| formula | space group | method | result |
|---|---|---|---|
| orthorhombic In$_4$Au$_2$Ce | Pnma, No. 62 | r2SCAN | magnetisation μ$_{0M}$ 0.038 T; spin polarization at the Fermi level 7 % |
| monoclinic NpZnLi$_4$O$_6$ | C2, No. 5 | r2SCAN | magnetisation μ$_{0M}$ 0.099 T |
| tetragonal NiVCaP$_2$ | I$\bar{4}$m2, No. 119 | r2SCAN | magnetisation μ$_{0M}$ 0.15 T; spin polarization at the Fermi level 57 % |
| rhombohedral Pa$_3$CeO$_8$ | R$\bar{3}$m, No. 166 | r2SCAN | magnetisation μ$_{0M}$ 0.21 T; spin polarization at the Fermi level 98 % |
| tetragonal Sn$_4$Sr$_{12}$N$_3$ | P4/mmm, No. 123 | r2SCAN | magnetisation μ$_{0M}$ 0.026 T; spin polarization at the Fermi level -10 % |
| tetragonal AgFeSc$_2$ | P4/mmm, No. 123 | r2SCAN | magnetisation μ$_{0M}$ 0.16 T; spin polarization at the Fermi level -25 % |
| Na2Cu2CrSe4 | C2/m | r2SCAN | magnetisation μ$_{0M}$ 0.18 T; spin polarization at the Fermi level 15 % |
| orthorhombic Cu$_3$CoY$_4$ | Pmm2, No. 25 | r2SCAN | magnetisation μ$_{0M}$ 0.038 T; spin polarization at the Fermi level -18 % |
| rhombohedral Co$_3$Yb | R$\bar{3}$m, No. 166 | r2SCAN | magnetisation μ$_{0M}$ 0.98 T; spin polarization at the Fermi level -71 % |
| tetragonal Al$_2$Ni$_2$Y | I4/mmm, No. 139 | r2SCAN | magnetisation μ$_{0M}$ 0.045 T; spin polarization at the Fermi level 0.0 % |
| rhombohedral HfUN$_2$ | R$\bar{3}$m, No. 166 | r2SCAN | magnetisation μ$_{0M}$ 0.47 T; spin polarization at the Fermi level 8 % |
| Y₃MnCo₈ | R3m | r2SCAN | magnetisation μ$_{0M}$ 0.94 T; spin polarization at the Fermi level -56 % |
| cubic NpPaK$_2$O$_6$ | Fm$\bar{3}$m, No. 225 | r2SCAN | magnetisation μ$_{0M}$ 0.14 T |
| tetragonal Ag$_4$TiZr | P4/mmm, No. 123 | r2SCAN | magnetisation μ$_{0M}$ 0.026 T; spin polarization at the Fermi level 15 % |
| NaCa6TiSi4O16(O2) | P-1 | r2SCAN | magnetisation μ$_{0M}$ 0.030 T |
| hexagonal Co$_2$La$_2$Te | P6$_3$/mmc, No. 194 | r2SCAN | magnetisation μ$_{0M}$ 0.21 T; spin polarization at the Fermi level 26 % |